DFT results

The reaction MoCl5 → MoCl4* + Cl* at a full inhibitor layer of butylphosphonic acid (bound by BuPO3H2 → PC4H10O3* + ½ H2; 5.6 per nm²) on TiN (100), bare (1.78 nm² supercell, gas pressure 10 Pa) was studied in transition-state theory on rev-vdW-DF2//r²SCAN+rVV10 (remark: not checked against measurements; a surface atom is drawn up, over an unknown barrier; from a constrained structure, not a true saddle; with estimated vibrations), where its log10 of the probability of reaction per gas-surface collision at 400 °C equals -47.0.